Calculated properties

compound; space group; theory; remark; enthalpy of mixing ΔH_mix from the P4/mmm end members SrGa6 and SrAl6 [meV per atom]
SrAl5Ga; P4mm; MACE-MPA-0 (machine-learned potential); doubtful: the cell and its end members may not have kept one structure; -27.59